Computed values

Q: What does B2GP-PLYP-D3(BJ)//ωB97X-D3(BJ) give for the gas-phase dissociative electron attachment e⁻ + SnEtCl → SnCl + C2H5⁻ (remark: not checked against measurements)?
A: The minimum energy thermochemically required for the reaction at 0 K is 2.49 eV.

Task: estimate the PBE0-D3(BJ)//ωB97X-D3(BJ) result for the gas-phase dissociative electron attachment e⁻ + GeH3(OiPr) → GeH2(OiPr) + H⁻ (remark: not checked against measurements).
Answer: minimum energy thermochemically required for the reaction at 0 K 2.76 eV

Q: What does B2GP-PLYP-D3(BJ)//ωB97X-D3(BJ) give for formation of the CH2CFCH2⁺ fragment ion via e⁻ + CH3CF=CH2 → CH2CFCH2⁺ + H + 2e⁻ in the gas phase (parent molecule: 2-fluoropropene) (remark: this method's mean absolute error is over its lab check's limit)?
A: The minimum energy thermochemically required for the reaction at 0 K is 12.17 eV.

Q: What does r²SCAN-D4//ωB97X-D3(BJ) give for the gas-phase dissociative electron attachment e⁻ + MoO2(OMe) → MoO2 + OCH3⁻ (remark: not checked against measurements)?
A: The minimum energy thermochemically required for the reaction at 0 K is 2.96 eV.

Task: estimate the ωB97M-V//ωB97X-D3(BJ) result for the gas-phase dissociative ionization e⁻ + CF3OH → CF3O⁺ (much stretched) + H + 2 e⁻ (parent molecule: trifluoromethanol) (remark: DFT may falsely share the charge between the ion's pieces).
Answer: minimum energy thermochemically required for the reaction at 0 K 17.78 eV

Q: What does B2GP-PLYP-D3(BJ)//ωB97X-D3(BJ) give for electron-impact ion-pair formation from gas-phase YBr2(NH2) giving YBr(NH2)⁺ and Br⁻ (remark: not checked against measurements)?
A: The minimum energy thermochemically required for the reaction at 0 K is 7.52 eV.

Q: What does ωB97M-V//ωB97X-D3(BJ) give for the gas-phase dissociative ionization e⁻ + Mo(iPr)Cl5 → Mo(iPr)Cl4 + Cl⁺ + 2 e⁻ (remark: not checked against measurements)?
A: The minimum energy thermochemically required for the reaction at 0 K is 14.35 eV.

Task: estimate the ωB97M-V//ωB97X-D3(BJ) result for the gas-phase dissociative ionization e⁻ + GeCl3(acac) → GeCl2(acac)⁺ + Cl + 2 e⁻ (acac: acetylacetonato) (remark: not checked against measurements).
Answer: minimum energy thermochemically required for the reaction at 0 K 9.38 eV

Task: estimate the PBE0-D3(BJ)//ωB97X-D3(BJ) result for the gas-phase dissociative ionization e⁻ + Zr(NMe2)(OH) → Zr(NMe2)⁺ (rearranged) + OH + 2 e⁻ (remark: not checked against measurements; a ground state's spin is unsure).
Answer: minimum energy thermochemically required for the reaction at 0 K 10.94 eV

Task: estimate the ωB97M-V//ωB97X-D3(BJ) result for the reaction ZrF4(C2H4)(g) + e⁻ → ZrF4⁺(g) + C2H4(g) + 2e⁻ (remark: not checked against measurements).
Answer: minimum energy thermochemically required for the reaction at 0 K 14.14 eV

Task: estimate the PBE0-D3(BJ)//ωB97X-D3(BJ) result for H-atom loss on electron ionization of gaseous HCOOH (products: HOCO⁺ + H + 2 e⁻) (parent molecule: formic acid).
Answer: minimum energy thermochemically required for the reaction at 0 K 12.19 eV

Q: What does ωB97M-V//ωB97X-D3(BJ) give for the gas-phase DEA reaction e⁻ + TeBr → Te + Br⁻ (remark: not checked against measurements)?
A: The minimum energy thermochemically required for the reaction at 0 K is -1.09 eV.

Task: estimate the r²SCAN-D4//ωB97X-D3(BJ) result for the gas-phase ion-pair formation e⁻ + SnCl3(OiPr) → SnCl3⁻ + OiPr⁺ (rearranged) + e⁻ (remark: not checked against measurements).
Answer: minimum energy thermochemically required for the reaction at 0 K 4.63 eV

Q: What does r²SCAN-D4//ωB97X-D3(BJ) give for the gas-phase dissociative ionization e⁻ + MoO2(OiPr) → MoO(OiPr)⁺ + O + 2 e⁻ (remark: not checked against measurements)?
A: The minimum energy thermochemically required for the reaction at 0 K is 14.12 eV.

Q: What does r²SCAN-D4//ωB97X-D3(BJ) give for electron-induced dipolar dissociation (DD) of an isolated Mg(O2CH) molecule into Mg⁺ and [O2CH]⁻ (remark: not checked against measurements)?
A: The minimum energy thermochemically required for the reaction at 0 K is 7.87 eV.

Task: estimate the ωB97M-V//ωB97X-D3(BJ) result for the gas-phase dissociative ionization e⁻ + MoOCl(NEtMe) → MoOCl + NEtMe⁺ (rearranged) + 2 e⁻ (remark: not checked against measurements; a ground state's spin is unsure).
Answer: minimum energy thermochemically required for the reaction at 0 K 8.52 eV

Q: What does r²SCAN-D4//ωB97X-D3(BJ) give for the gas-phase reaction e + RuO2I → RuO2 + I⁺ + 2e (remark: not checked against measurements; includes a large, rough spin-orbit shift)?
A: The minimum energy thermochemically required for the reaction at 0 K is 13.22 eV.

Task: estimate the r²SCAN-D4//ωB97X-D3(BJ) result for the gas-phase dissociative electron attachment e⁻ + CoCp(OH2) → Co(OH2)⁻ (as loosely held pieces) + Cp (remark: not checked against measurements).
Answer: minimum energy thermochemically required for the reaction at 0 K 2.49 eV

Task: estimate the ωB97M-V//ωB97X-D3(BJ) result for electron-attachment-induced SH loss from gas-phase Si(SH)4 giving Si(SH)3⁻ (remark: not checked against measurements).
Answer: minimum energy thermochemically required for the reaction at 0 K 1.38 eV

Q: What does ωB97M-V//ωB97X-D3(BJ) give for the gas-phase dissociative electron attachment e⁻ + HfCl2(NEt2) → HfCl2⁻ + NEt2 (remark: not checked against measurements)?
A: The minimum energy thermochemically required for the reaction at 0 K is 2.67 eV.

Q: What does r²SCAN-D4//ωB97X-D3(BJ) give for the gas-phase dissociative electron attachment e⁻ + InMe2(NMe2) → InMe2⁻ + NMe2 (remark: not checked against measurements)?
A: The minimum energy thermochemically required for the reaction at 0 K is 1.26 eV.

Q: What does PBE0-D3(BJ)//ωB97X-D3(BJ) give for the gas-phase dissociative electron attachment e⁻ + TiCl2(OEt) → TiCl(OEt) + Cl⁻ (remark: not checked against measurements)?
A: The minimum energy thermochemically required for the reaction at 0 K is 1.19 eV.

Task: estimate the B2GP-PLYP-D3(BJ)//ωB97X-D3(BJ) result for the gas-phase dissociative ionization e⁻ + SiH2(NHtBu) → SiH2 + NHtBu⁺ (rearranged) + 2 e⁻ (remark: not checked against measurements).
Answer: minimum energy thermochemically required for the reaction at 0 K 8.22 eV

Task: estimate the ωB97M-V//ωB97X-D3(BJ) result for the gas-phase dissociative ionization e⁻ + Ru(chd)(CO) → Ru(CO) + chd⁺ + 2 e⁻ (chd: 1,3-cyclohexadiene) (remark: not checked against measurements).
Answer: minimum energy thermochemically required for the reaction at 0 K 10.40 eV

Q: What does PBE0-D3(BJ)//ωB97X-D3(BJ) give for the gas-phase dissociative electron attachment e⁻ + ZrEtCl3 → ZrCl3 + C2H5⁻ (remark: not checked against measurements)?
A: The minimum energy thermochemically required for the reaction at 0 K is 3.14 eV.

Q: What does PBE0-D3(BJ)//ωB97X-D3(BJ) give for the gas-phase dissociative ionization e⁻ + In(allyl)3 → In(allyl)2⁺ + allyl + 2 e⁻ (remark: not checked against measurements)?
A: The minimum energy thermochemically required for the reaction at 0 K is 7.76 eV.

Q: What does PBE0-D3(BJ)//ωB97X-D3(BJ) give for F atom elimination from MoF5Cl upon gas-phase electron capture to leave the MoF4Cl⁻ anion (remark: not checked against measurements)?
A: The minimum energy thermochemically required for the reaction at 0 K is -0.20 eV.

Q: What does ωB97M-V//ωB97X-D3(BJ) give for the gas-phase dissociative electron attachment e⁻ + RuMeCl3 → RuMeCl2⁻ + Cl (remark: not checked against measurements; a ground state's spin is unsure)?
A: The minimum energy thermochemically required for the reaction at 0 K is -0.16 eV.

Q: What does PBE0-D3(BJ)//ωB97X-D3(BJ) give for the gas-phase dissociative ionization e⁻ + SnMe3(NC4H8) → SnMe3 + NC4H8⁺ (rearranged) + 2 e⁻ (ligand: pyrrolidino) (remark: not checked against measurements)?
A: The minimum energy thermochemically required for the reaction at 0 K is 7.83 eV.

Q: What does B2GP-PLYP-D3(BJ)//ωB97X-D3(BJ) give for the gas-phase ion-pair formation e⁻ + BHBr2 → BBr2⁺ + H⁻ + e⁻ (remark: not checked against measurements)?
A: The minimum energy thermochemically required for the reaction at 0 K is 10.88 eV.

Q: What does PBE0-D3(BJ)//ωB97X-D3(BJ) give for the gas-phase ion-pair formation e⁻ + InH(OMe) → InH⁺ + OCH3⁻ + e⁻ (remark: not checked against measurements)?
A: The minimum energy thermochemically required for the reaction at 0 K is 8.28 eV.

Task: estimate the CCSD(T)//ωB97X-D3(BJ) result for electron ionization of gaseous Si2H3 with neutral loss of SiH2 to leave SiH⁺ and 2 free electrons (parent molecule: disilenyl radical) (remark: not checked against measurements).
Answer: minimum energy thermochemically required for the reaction at 0 K 10.28 eV